Simulation summary

Compound; System; Method; Remark; Result
bare TiN(100); O atom (bonded to C, and to Ti of the surface) of intact adsorbed tBuCOOH, coverage 0.86 per nm²; r2SCAN on r2SCAN+rVV10 geometries; at best metastable, as a reacted form is lower; Bader charge of O (ground state) -1.24 e
ZnF* → Zn* + F* on Ru(0001); -; rev-vdW-DF2; this method puts whole depositions too far uphill; reaction energy (each species adsorbed separately) 0.11 eV
fluorosilicate glass (SiOF) with 7 atomic percent fluorine (model composition Si36F8O68); reaction Si-F + HF → Si-F + HF of one molecule with one Si-F bond, one site selected as typical, initial bond length 1.59 Å, attacked Si linked to 1 F and 3 O, leaving-group F to 1 Si; r2SCAN on r2SCAN+rVV10 geometries; "not checked against measurements; the glass is a bond-switching model"; energy of the molecule beside the bond before it reacts (relative to the free gas and the empty glass) -0.37 eV
OH* → H* + O* dissociation on Si-terminated RhSi(011) (MnP type, axes b < a < c); -; rev-vdW-DF2; not checked against measurements; reaction energy (each species adsorbed separately) 1.08 eV
clean GaAs(110); "N atom (in C6H18HfN3; bonded to 2 C and Hf, and to Ga of the surface) of the adsorbed product of the step Hf(NMe2)4 → Hf(NMe2)3* + NMe2*, coverage 0.74 × 10¹⁴ cm⁻²"; PBEsol ΔSCF on r2SCAN+rVV10 geometries; "not checked against measurements; the product may have lower forms"; core-level N 1s binding-energy shift (relative to N bonded to 2 C and Hf in gaseous Hf(NMe2)4) 0.83 eV
single Rh adatom at an Zn-substituted A-type step of Rh(111), with every second edge atom replaced by Zn; -; transition-state theory on RPBE with PBEsol's prefactor; "the same calculation in r2SCAN+rVV10 missed its lab check on barriers; the added element's arrangement is assumed"; "rate per path of hopping on the terrace (25 °C) 1.1e+10 s⁻¹; rate per path of hopping on the terrace (100 °C) 3.2e+10 s⁻¹"
amorphous indium gallium zinc oxide with an atomic ratio of In:Ga:Zn = 2:2:1; O atom (bonded to 2 In and 1 Ga at 1.94 to 2.14 Å), defect-free, melt-quenched sample 4; HSE06 on r2SCAN geometries; "such values missed their lab check; a learned potential made the glass"; quadrupole coupling C_Q of ¹⁷O 5.14 MHz
initially bare (010) surface of α-MoO3 after O → 2 F exchange at 7.0 O sites per nm²; in-plane supercell area: 1.29 nm2; r2SCAN+rVV10; "a rebuilt layer, which a real surface needn't reach; the slab may be too thin"; "mean Bader charge before the modification (surface Mo bonded to 2 F of the added atoms) 2.80 e; mean Bader charge after the modification (surface Mo bonded to 2 F of the added atoms) 2.88 e; mean length of the intact back bonds to O before the modification (surface Mo bonded to 2 F of the added atoms) 1.965 Å; mean length of the intact back bonds to O after the modification (surface Mo bonded to 2 F of the added atoms) 1.961 Å"